compound, case, method, remark, result
one Ga atom on free-standing monolayer h-BN with a four-atom hole (one B and its three neighbours), where it lands, r²SCAN+rVV10, this method missed its lab check, distance from the sheet's mid-plane 1.76 Å
one Cu adatom on unsupported monolayer graphene bearing a divacancy in the 555-777 configuration, adatom at its binding site, r²SCAN+rVV10, this method missed its lab check, distance from the sheet's mid-plane 1.58 Å
one Ar atom on free-standing monolayer h-BN with a four-atom hole (one N and its three neighbours) whose 6 rim atoms are replaced by O, translocation transition state, r²SCAN+rVV10, -, distance from the sheet's mid-plane 0.05 Å; lateral distance from the defect's centre 0.02 Å; Bader charge of Ar 0.00 e; shortest distance from the guest Ar to the sheet's O 2.63 Å; widening of the opening (mean in-plane move of the nearest atoms away from the guest) 0.06 Å; largest displacement of an atom of the sheet 0.51 Å
"one Cu adatom on free-standing monolayer 1H-MoS₂ with two S vacancies, one per face at the closest possible separation, under 2% biaxial tensile strain", adatom at its binding site, r²SCAN+rVV10, this method missed its lab check, distance from the sheet's mid-plane 1.88 Å
"one W atom on free-standing pristine monolayer MoS₂ in the 1H phase, under 6% biaxial tension", at the transition state for crossing the sheet, r²SCAN+rVV10, -, distance from the sheet's mid-plane 1.45 Å; Bader charge of W 0.93 e; Hirshfeld moment of W 0.24 μB; net spin moment 2 μB; shortest W-S distance 2.27 Å; shortest W-Mo distance 2.60 Å
"one potassium atom on an unsupported 1T-HfS₂ monolayer with two sulfur vacancies, one on each side, at the closest possible distance", at the transition state for crossing the sheet, r²SCAN+rVV10, -, distance from the sheet's mid-plane 0.80 Å; Bader charge of K 0.80 e; Hirshfeld moment of K 0.01 μB; net spin moment 1 μB; shortest K-S distance 3.00 Å; shortest K-Hf distance 3.56 Å
one Bi atom on free-standing monolayer h-BN with a four-atom hole (one N and its three neighbours) whose 6 rim atoms are replaced by O, at the transition state for passing through, r²SCAN+rVV10, -, distance from the sheet's mid-plane 0.10 Å; Bader charge of Bi 0.54 e; Hirshfeld moment of Bi 0.22 μB; net spin moment 1 μB; shortest Bi-O distance 2.57 Å; shortest Bi-B distance 2.96 Å
"one Rh atom on free-standing pristine monolayer h-BN, at 4% biaxial tension", adatom at its binding site, r²SCAN+rVV10, this method missed its lab check, distance from the sheet's mid-plane 1.89 Å
one F atom on free-standing graphene with a six-atom hole (one ring) whose 6 rim atoms each carry one H, translocation transition state, r²SCAN+rVV10, "the top is no saddle, but the path's highest minimum", distance from the sheet's mid-plane 0.21 Å; Bader charge of F -0.83 e; magnetic moment in the PAW sphere of F 0.00 μB; shortest distance from the guest F to the sheet's H 1.80 Å; largest displacement of an atom of the sheet 0.06 Å; deformation energy of the sheet 0.04 eV
"Zn adatom on free-standing bicrystalline graphene with a pentagon-heptagon tilt boundary, θ = 21.8°", adatom at its binding site, r²SCAN+rVV10, this method missed its lab check, distance from the sheet's mid-plane 3.24 Å
"one Pd atom on free-standing monolayer 1H-MoTe2 with two Te vacancies, one in each face and as close as they can be", at the transition state for passing through, r²SCAN+rVV10, -, distance from the sheet's mid-plane 1.14 Å; Bader charge of Pd -0.54 e; Hirshfeld moment of Pd 0.00 μB; net spin moment 0 μB; shortest Pd-Mo distance 2.50 Å; deformation energy of the sheet 2.19 eV
one Cu atom on free-standing pristine monolayer 1T-TiS2, where it lands, r²SCAN+rVV10, this method missed its lab check, distance from the sheet's mid-plane 1.95 Å
single Fe atom on unsupported 1H-phase MoS₂ monolayer with a pore left by removing one Mo and its full shell of six S, adatom at its binding site, r²SCAN+rVV10, this method missed its lab check, distance from the sheet's mid-plane 0.03 Å
one Fe atom on free-standing graphene with a divacancy, where it lands, r²SCAN+rVV10, this method missed its lab check, distance from the sheet's mid-plane 0.46 Å
"one Mg atom on free-standing monolayer 1T-ZrS2 with two S vacancies, one in each face and as close as they can be", at the transition state for passing through, r²SCAN+rVV10, -, distance from the sheet's mid-plane 0.19 Å; Bader charge of Mg 1.49 e; shortest Mg-S distance 2.45 Å; shortest Mg-Zr distance 2.89 Å; deformation energy of the sheet 1.46 eV
"one nickel atom on an unsupported 1T-TiS₂ monolayer with two sulfur vacancies, one on each side, at the closest possible distance", adatom at its binding site, r²SCAN+rVV10, this method missed its lab check, distance from the sheet's mid-plane 1.88 Å
"one Ga atom on free-standing monolayer 1T-SnS2 with two S vacancies, one in each face and as close as they can be", where it lands, r²SCAN+rVV10, this method missed its lab check, distance from the sheet's mid-plane 2.67 Å
one zinc atom on an unsupported 1H-WSe₂ monolayer with two neighbouring columns of selenium removed, at the transition state for crossing the sheet, r²SCAN+rVV10, -, distance from the sheet's mid-plane 0.00 Å; Bader charge of Zn 0.06 e; Hirshfeld moment of Zn 0.00 μB; net spin moment 0 μB; shortest Zn-W distance 2.47 Å; deformation energy of the sheet 2.65 eV
one W atom on free-standing pristine hexagonal bilayer SiO2, where it lands, r²SCAN+rVV10, this method missed its lab check, distance from the sheet's mid-plane 4.52 Å
single K atom on freestanding 1H-WS₂ monolayer with an S divacancy formed by removing the top and bottom S atoms of one column, adatom at its binding site, r²SCAN+rVV10, this method missed its lab check, distance from the sheet's mid-plane 3.32 Å
"one lead atom on an unsupported, defect-free monolayer of 1H-MoS₂", at the transition state for crossing the sheet, r²SCAN+rVV10, -, distance from the sheet's mid-plane 1.43 Å; Bader charge of Pb 0.84 e; Hirshfeld moment of Pb 0.00 μB; net spin moment 0 μB; shortest Pb-S distance 2.33 Å; shortest Pb-Mo distance 2.62 Å
single Y atom on free-standing pristine h-BN monolayer, adatom at its binding site, r²SCAN+rVV10, this method missed its lab check, distance from the sheet's mid-plane 2.36 Å
one Al atom on free-standing pristine monolayer h-BN, where it lands, r²SCAN+rVV10, this method missed its lab check, distance from the sheet's mid-plane 2.70 Å
single Rh atom on free-standing graphene with a three-atom vacancy, adatom at its binding site, r²SCAN+rVV10, this method missed its lab check, distance from the sheet's mid-plane 0.19 Å